Computed values

As vacancy complexed with 2 H near the Al₂O₃/As-terminated In₀.₅Ga₀.₅As(001) heterointerface, 1.1 Å into the In0.5Ga0.5As from interface 1, the upper As-terminated (001) face of In0.5Ga0.5As against Al2O3 by r2SCAN (remark: one site in one model; one charge is only metastable; the same calculation in HSE06 missed its lab check) → transition level above valence band of In0.5Ga0.5As (+1/0) 0.66 eV, transition level above valence band of In0.5Ga0.5As (+1/-1) 0.66 eV, transition level above valence band of In0.5Ga0.5As (0/-1) 0.67 eV